Within DFT-r2SCAN, v_Sn^{×} in SnNi9Cr2 [P4/mmm] (periodic cell with 48 atoms) is found to have a mean radial displacement of the defect's first coordination shell (positive outward) of -0.106 Å and a maximum host-atom displacement of 0.148 Å.
Within DFT-r2SCAN, the (11-20) surface of Hf2ZrN2 [R3m] (11.2 Å film) is found to have an average nearest-neighbor distance ⟨dNN⟩ of 2.154 Å, a film thickness (nucleus to nucleus) of 9.634 Å and a minimum atomic pair distance r_min of 2.013 Å.
Within DFT-PBEsol, a (110) surface slab of AgIr2Mg3 (around 11 Å in thickness, indices relative to the ordered structure's axes, outermost Ag exchanged for Pd) is found to have a density of states within about 0.2 eV of the Fermi energy of 0.513 states/eV per atom.
Within r2SCAN+D3(BJ), Sb4TeSe5 [Cm] is found to have a mean atomic volume of 28.1 Å³ per atom.
The (110) surface plane of Rh2FeTi3 [P4/mmm] (8.2 Å thick) was studied in DFT-PBEsol, where its work function equals 4.38 eV.
Within DFT-HSE06, a 2D form of ScGeTe3 [P21/m] (1L) (remark: doubtful: it includes the strain energy of another functional's geometry) is found to have a formation enthalpy of -0.68 eV per atom.
Within mBEEF, Al2ZnLaSi [I4mm] is found to have a density of states within about 0.4 eV of the Fermi energy of 0.436 states/eV per atom.
SrNiH6 [R-3m] was studied in DFT-r2SCAN, where its formation enthalpy equals -0.33 eV per atom.
Mn_Ir in PtCoIr [I4mm] (substitution level 1/18) was studied in SevenNet-l3i5 (machine-learned potential), where its substitution energy equals -0.41 eV.
The (100) surface of YZnGa3 [I4mm] (6.2 Å film) was studied in DFT-PBEsol, where its specific surface energy equals 0.99 J/m^2.
Within DFT-HSE06, a (10-10) film of Hf6Sb2As (about 13 Å thick (on the ordered crystal's own axes)) is found to have a computed band gap of 0.00 eV.
The (100) surface of SrIr2In2 [I4/mmm] (9.0 Å film) was studied in DFT-HSE06, where its work function equals 3.94 eV.